Simulation summary

- Ga4Sb3As(110) slab (space group P-43m): r²SCAN+rVV10 semilocal electron affinity 4.52 eV, semilocal ionisation energy 4.68 eV
- Co7Al3 (space group C2/m): DFT-r2SCAN density 7.17 g/cm³, energy above competing phases 34 meV/atom, cohesive energy 4.67 eV/atom, states at Fermi level 0.51 per eV per atom